DFT results

AlPaBr4Cl4 (space group I-4) was studied in r²SCAN, where its volume per atom equals 32 Å³ per atom. Within r²SCAN, WOs₅Al₇ (space group I4mm) is found to have a net magnetic moment μ of 0.0 μB per atom. RbLa5O5Te3 (space group P4/nmm) was studied in r²SCAN, where its shear modulus μ equals 29 GPa and its tensile modulus equals 72 GPa. Within r²SCAN, Sc₆Hf₄C₈Sb (space group P2/m) is found to have a volume per atom of 15 Å³ per atom. The (110) surface plane of TaZn₂Ga (space group P4/mmm) was studied in r²SCAN, where its surface energy σ equals 1.9 J/m². Within r²SCAN, FeB (space group Pnma) is found to have a density ρ of 6.85 g/cm^3, a formation energy with respect to competing phases of 12 meV/atom and an electronic density of states at the Fermi level N(EF) of 0.45 per eV per atom. As measured, FeB (orthorhombic, Pnma) has a density of 6.73 g/cm³. Within PBEsol, the (131) surface plane of ScTi₂Al₃ (space group Cmmm) is found to have a WF of 4.2 eV. Within r²SCAN, langbeinite-type Rb₂Mg₂(SO₄)₃ is found to have a formation energy of -2.1 eV atom⁻¹. ilmenite-type CuVO₃ (space group R3̄) was studied in r2SCAN+U, where its density ρ equals 5.47 g/cm^3 and its formation energy with respect to competing phases equals 16 meV/atom. The (001) surface of YPd2Cu6Au4 (space group Immm) was studied in the study of adsorption in BEEF-vdW (on RPBE's structures), where its σ_BEEF-vdW(ΔE_ads(O)) equals 0.29 eV, its BEEF-vdW ensemble standard deviation of the CO adsorption energy equals 0.15 eV and its BEEF-vdW ensemble spread of the difference between the O* and CO* binding energies equals 0.36 eV. Within r²SCAN, Ru₅Rh₇ (space group P3m1) is found to have a volume per atom of 14 Å³ per atom. ZrP₂ (space group I4/mcm) was studied in r²SCAN, where its computed energy band gap equals 0.0 eV. Within r2SCAN+rVV10, NaBiTe₂ (space group C2/c) is found to have a density ρ of 6.20 g/cm^3, a formation energy with respect to competing phases of 43 meV/atom and a cohesive energy of 2.77 eV atom⁻¹. RbMg₆(BF₄)F₁₂ (space group C2/m) was studied in HSE06, where its computed energy band gap equals 8.7 eV. Mg₂TlSn₂As₅ (space group C222₁) was studied in r2SCAN+rVV10, where its bulk modulus B equals 39 GPa. Li₃₂Hf₁₆AsN₃₁ (space group P3m1) was studied in r²SCAN, where its computed energy band gap equals 1.9 eV.